Calculated properties

| Formula | System | Theory | Remark | Result |
|---|---|---|---|---|
| fluorinated α-Al2O3(0001), with 15.3 F per nm² | ligand transfer F* + Al(CH3)3 → CH3* + AlF(CH3)2, which hands CH3 to a top Al atom (originally bonded to 3 O and 3 F; already with 2 CH3 in place of as many F), 1.37 nm² cell | HSE06-D3(BJ)//r2SCAN+rVV10 | not checked against measurements | pre-reaction adsorption energy, negative for a bound state -0.57 eV |
| a-SiO2 with a free-OH surface coverage of 1.4 groups/nm² | etch step (*O)2Si(OH)2 + H2O(g) → (*O)Si(OH)3 + *OH (H2O breaking the Si-O back bond; once the site has reacted with 1 H2O), scission of the 1.61 Å bond at the Si with starting Si-O bonds of 1.61, 1.63, 1.63 and 1.64 Å, in-plane cell area 1.45 nm² | HSE06-D3(BJ)//r2SCAN+rVV10 | not checked against measurements; one patch of a glass that a learned potential made; one site of one small amorphous model; the surface is metastable, as it has a lower form | pre-reaction adsorption energy (negative = favorable) -0.69 eV; reaction energy ΔEr (product relative to isolated reactants) -0.37 eV; net energy change from non-interacting reactants to product at the preferred site among those tested -0.68 eV |
| (10-10) surface of fluorinated wurtzite-type ZnO, 11.9 F atoms/nm² | ligand transfer F* + Sn(CH3)4 → CH3* + SnF(CH3)3, which hands CH3 to a top Zn atom (originally bonded to 4 F and 1 O), periodic surface cell, 1.34 nm² in area | RPBE//r2SCAN+rVV10 | not checked against measurements; the surface is metastable, as it has a lower form | pre-reaction adsorption energy, negative for a bound state 0.49 eV; reaction energy at infinite separation of both reactants and products 0.55 eV; energy of the adsorbed products relative to the separated reactants, before desorption 0.69 eV; desorption energy (E_des) of the gas-phase product -0.14 eV; reaction energy with the surface in its lowest-energy configuration found, separated reactants to separated products 0.11 eV |
| β-Si3N4(0001) terminated with 6.0 NH2 and 6.0 NH groups per nm² | reaction N-SiH2(SiH3)* + NH3 → N-SiH2(NH2)* + SiH4 (co-reactant's ligand exchange; following N-H* + Si3H8 → N-SiH2(SiH3)* + SiH4; the grafted Si is bonded to one NH of the surface), simulation box cross-sectional area: 1.50 nm2 | RPBE//r2SCAN+rVV10 | not checked against measurements | adsorption energy prior to reaction (negative values indicate binding) 0.14 eV; energy of reaction ΔEr (reactants and products both separated) -0.37 eV; energy of reaction with all products still adsorbed, relative to the isolated reactants -0.15 eV; desorption energy E_des of the gaseous product -0.21 eV |
| bare monoclinic HfO2(-111) | reaction Sn(NMe2)4 → Sn(NMe2)3* + NMe2* (dissociative adsorption), 1.31 nm² cell | rev-vdW-DF2//r2SCAN+rVV10 | not checked against measurements | adsorption energy prior to reaction, negative for binding -2.78 eV; ΔE_rxn from the separated reactants to the product -2.33 eV; product energy referenced to the separated reactants, at the energetically preferred site found -3.09 eV |
| SnF4(001) | ligand transfer F* + Hhfac → hfac* + HF, which hands hfac to a top Sn atom (originally bonded to 6 F), 1.65 nm² cell | r2SCAN+rVV10 | not checked against measurements | pre-reaction adsorption energy, negative for a bound state -0.72 eV; reaction energy at infinite separation of both reactants and products -0.04 eV; energy of the adsorbed products relative to the separated reactants, before desorption -0.15 eV; desorption energy (E_des) of the gas-phase product 0.10 eV |
| hydrogen-passivated Si(100)-2×1 surface with one hydrogen atom on each dimer atom | etch step (*Si)2(*SiH)Si(NH2) + HCl(g) → (*Si)2SiCl(NH2) + *SiH2 (HCl breaking the Si-Si dimer bond), simulation box with 1.18 nm² in-plane area | RPBE//r2SCAN+rVV10 | not checked against measurements; a proton is already shared or passed in the adsorbed state | pre-reaction adsorption energy (negative = favorable) -0.04 eV |
| clean, fully strained Si0.5Ge0.5(001)-2×1, lattice-matched in plane to Si (strain −2.0%) | reaction Si2H6(g) → Si2H5* + H* (dissociative adsorption; Si2H5 goes to the Ge atom and H to the Si atom) at the two atoms of one dimer (bare Si and bare Ge), slab model with a 2.36 nm² lateral cell | RPBE//r2SCAN+rVV10 | not checked against measurements; one random arrangement of the alloy | adsorption energy prior to reaction, negative for binding 0.09 eV; ΔE_rxn from the separated reactants to the product -1.09 eV |
| otherwise clean InSb(110) surface | reaction AsH3(g) + CH3* → AsH2* + CH4(g) (exchange with a surface group; the molecule's H atom bonds to the surface group's C atom, and the rest of the molecule stays on the surface) at a surface In atom, H bonded to a neighbouring Sb, A = 1.80 nm² per cell | r2SCAN+rVV10 | not checked against measurements | adsorption energy prior to reaction, negative for binding -0.58 eV; E_rxn (separated products vs. separated reactants) -0.94 eV; E(adsorbed products) − E(separated reactants), before desorption -1.16 eV; E_des of the gaseous product 0.22 eV |
| hydroxylated β-Ga2O3(010) with 5.8 terminal and 5.8 bridging OH/nm² | reaction O-H* + Ga(NMe2)3 → O-Ga(NMe2)2* + HNMe2 (first ligand exchange), slab model with a 1.37 nm² lateral cell | RPBE//r2SCAN+rVV10 | not checked against measurements | adsorption energy prior to reaction, negative for binding 0.39 eV; energy of reaction from isolated reactants to isolated products, at the best site identified -0.32 eV |
| Ge(110):H | reaction CH3(g) + H* → CH4(g) (abstraction by a radical) at a surface Ge atom, slab model with a 1.36 nm² lateral cell | r2SCAN+rVV10 | not checked against measurements | adsorption energy prior to reaction, negative for binding -0.10 eV; E_rxn (separated products vs. separated reactants) -1.51 eV; E(adsorbed products) − E(separated reactants), before desorption -1.59 eV; E_des of the gaseous product 0.08 eV |
| CaF2(111) | ligand transfer F* + Hhfac → hfac* + HF, which hands hfac to a top Ca atom (originally bonded to 7 F), periodic surface cell, 1.52 nm² in area | ωB97M-V//r2SCAN+rVV10 | not checked against measurements | pre-reaction adsorption energy, negative for a bound state -0.93 eV; reaction energy at infinite separation of both reactants and products 0.09 eV |
| MgCl2(10-14) | ligand transfer Cl* + Hdmae → dmae* + HCl (dmae = 2-dimethylaminoethoxide), which hands dmae to a top Mg atom (originally bonded to 5 Cl), periodic surface cell, 1.56 nm² in area | RPBE//r2SCAN+rVV10 | not checked against measurements | pre-reaction adsorption energy, negative for a bound state -0.34 eV; energy of the adsorbed products relative to the separated reactants, before desorption 0.23 eV; reaction energy with the surface in its lowest-energy configuration found, separated reactants to separated products 0.00 eV |
| InAs (111)B (clean, 2x2 reconstruction) | reaction PH3(g) → PH2* + H* (dissociative adsorption) at two atoms of one trimer (bare As and bare As), slab model with a 1.92 nm² lateral cell | RPBE//r2SCAN+rVV10 | not checked against measurements | adsorption energy prior to reaction, negative for binding 0.17 eV |
| otherwise clean GaN(11-20) | reaction N2H4(g) + Cl* → N2H3* + HCl(g) (exchange with a surface group; the molecule's H atom bonds to the surface group's Cl atom, and the rest of the molecule stays on the surface) at a surface Ga atom, a neighbouring N bears H, 1.14 nm² cell | RPBE//r2SCAN+rVV10 | not checked against measurements | adsorption energy prior to reaction (negative values indicate binding) -1.24 eV; energy of reaction ΔEr (reactants and products both separated) 0.74 eV |
| otherwise H-terminated 4H-SiC(11-20) | reaction H(g) + SiH2Cl* → SiH2* + HCl(g) (abstraction by a radical) at a surface Si atom, H bonded to a neighbouring C, A = 1.07 nm² per cell | rev-vdW-DF2//r2SCAN+rVV10 | not checked against measurements; the reference surface relaxed to a lower form | adsorption energy prior to reaction, negative for binding -0.03 eV; E_rxn (separated products vs. separated reactants) -0.10 eV |